Simulation summary

r²SCAN gives tetragonal Ba<sub>2</sub>OTe [P4/nmm] a bulk modulus of 38 GPa.
r²SCAN predicts that triclinic KNa<sub>7</sub>GdGa<sub>5</sub>Ge<sub>6</sub>O<sub>24</sub>(BH<sub>4</sub>)<sub>2</sub> [P1] (remark: the magnetic order is undecided) has a magnetic moment of 0.13 μB per atom.
r²SCAN gives the (21-31) surface of ZrTe [P-6m2] (slab: large) an adsorption energy of H by r2SCAN of -0.95 eV, an adsorption energy of N by r2SCAN of -2.40 eV and an adsorption energy of H less that of N by r2SCAN of 1.45 eV.
r²SCAN predicts that cubic silver oxide has a formation energy of -0.15 eV per atom. In experiments on it, the formation enthalpy is -31 kJ/mol (cubic, 298 K).